SiHN(CH<sub>3</sub>)<sub>2</sub> adsorbate on Si-terminated RhSi(011) with the MnP structure (lattice axes b < a < c) / rev-vdW-DF2 (remark: this method missed its lab check) / E<sub>form</sub> using CH<sub>4</sub>, NH<sub>3</sub>, SiH<sub>4</sub> and H<sub>2</sub> gases as references: -0.40 eV
MgF<sub>2</sub>(110) slab, reaction Mg(CH3)* + F* + Al(CH3)3(g) → Mg(CH3)2* + AlF(CH3)2(g) at a top Mg atom (originally bonded to 5 F), lateral cell area of 1.58 nm² / RPBE//r2SCAN+rVV10 (remark: not checked against measurements; a state may be metastable) / reaction energy of ligand uptake: 1.70 eV
the reaction Mo(CH2CHCH2)Cp(CO)2* + O* → MoCp(CO)2* + CH2CH(CH2)O* on Mo(110) / r2SCAN+rVV10//rev-vdW-DF2 (remark: the same calculation in rev-vdW-DF2 missed its lab check; only an estimate, as no saddle converged) / activation barrier with respect to the separately adsorbed reactants: 1.44 eV
single Au atom on freestanding 1T-PtSe<sub>2</sub> monolayer with one Se vacancy in the top Se layer / HSE06+rVV10 on r2SCAN+rVV10 geometries (remark: not checked against measurements; from below, a trap on the path costs more to leave) / through-sheet diffusion barrier from above, starting at the landing site: 2.68 eV / E<sub>b</sub>(bottom→top) through the sheet, referenced to the landing site: 0.64 eV
amorphous InGaZnO_x (In/Ga/Zn molar ratio 5/1/3), In atom (bonded to 5 O; 3.70 Å from the defect) at an O vacancy (charge +2; the missing O was bonded to 3 In; nearest metals In at 2.1 Å, In at 2.4 Å, In at 2.5 Å, Ga at 3.1 Å and Zn at 3.5 Å) / r2SCAN (remark: not checked against measurements; a learned potential made the glass; without the cell's charged background, about 0.2 eV higher per unit of positive charge; with the core hole its sign may differ) / initial-state In 1s core-level shift (CLS) from the mean In binding energy in the defect-free film: -0.04 eV / initial-state contribution to the In 1s binding energy shift, referenced to the same atom with no defect present: 0.09 eV
anatase TiO2 with 1 Sr for Ti and 2 interstitial H in 16 formula units, lowest arrangement found, stress-free, space group C2 / DD-PBE0 on r2SCAN+rVV10 geometries (remark: not checked against measurements) / calculated VBM–CBM gap: 3.58 eV
CsCl-type RuAl(110) with one surface Al vacancy per cell, 101 Å² surface supercell / r2SCAN + Boltzmann transport (remark: this method missed its lab check on pure metals) / 1 - p (0 for a specular surface): 0.758 / thickness-normalized surface resistivity contribution, Δρ·t per surface, thick film, current-direction average: 8.26 μΩ cm nm / excess resistivity × film thickness per surface, thick-film limit, for current flow along [001]: 4.10 μΩ cm nm / excess resistivity × film thickness per surface, thick-film limit, for current flow along [1-10]: 12.42 μΩ cm nm / σ<sub>d</sub> (diffuse scattering, per defect): 34.9 Å² / Δ(ρd) at 1 defect/nm², relative to the clean surface: 3.80 μΩ cm nm
L21 Ni<sub>2</sub>ZnGe / PBEsol + Boltzmann transport with electron-phonon scattering (remark: the same calculation in r2SCAN missed its lab check on Hall coefficients for a constant mean free path) / ordinary Hall coefficient R<sub>0</sub> in the weak-field limit at 295 K (negative for electron-like carriers): 0.771 ×10⁻¹⁰ m³/C / phonon-limited Hall mobility μ<sub>H</sub> at 295 K: 4.7 cm²/(V s)
layered hexagonal Al<sub>0.67</sub>Sc<sub>0.33</sub>N alloyed with B (8.33% of the cation sublattice), flat layers imposed, zero pressure, one Al<sub>28</sub>Sc<sub>16</sub>B<sub>4</sub>N<sub>48</sub> SQS / r2SCAN+rVV10 (remark: not checked against measurements) / E − E<sub>wz</sub>: 138.0 meV per formula unit
low quartz (SiO<sub>2</sub>), vanadium at the silicon position, total magnetic moment 1 μB for q = 0 and 2 μB for q = -1 / HISS (remark: such values missed their lab check) / E(q = 0, R<sub>eq</sub> of q = -1) − E(q = 0, R<sub>eq</sub> of q = 0): 1.41 eV / Huang–Rhys factor on the q = 0 potential energy surface, starting from the q = -1 structure: 25 / effective phonon energy ħΩ in charge state 0, along the 0/-1 configuration coordinate: 48 meV / E(q = -1, R<sub>eq</sub> of q = 0) − E(q = -1, R<sub>eq</sub> of q = -1): 1.41 eV / Huang–Rhys factor on the q = -1 potential energy surface, starting from the q = 0 structure: 27 / effective phonon energy ħΩ in charge state -1, along the 0/-1 configuration coordinate: 44 meV
amorphous InGaZnO_x (In/Ga/Zn molar ratio 1/1/2), Ga atom (bonded to 4 O at 1.81 to 1.89 Å) (the higher in coupling of 2 such), defect-free, melt-quenched sample 1 / r2SCAN with semicore states (remark: such values missed their lab check; a learned potential made the glass) / ⁷¹Ga quadrupolar coupling constant C_Q: 23.7 MHz
rutile GeO2 (P42/mnm), Zr on Ge's site, in its lowest form at each charge / r2SCAN (remark: not checked against measurements) / lowest eigenvalue of the elastic dipole tensor in charge state 0 (positive for lattice expansion): 11.0 eV / median of the three elastic dipole tensor eigenvalues for the defect with charge 0 (positive when the crystal tends to expand): 19.4 eV / maximum eigenvalue of the elastic dipole tensor P<sub>ij</sub> for q = 0 (positive = expansive): 22.9 eV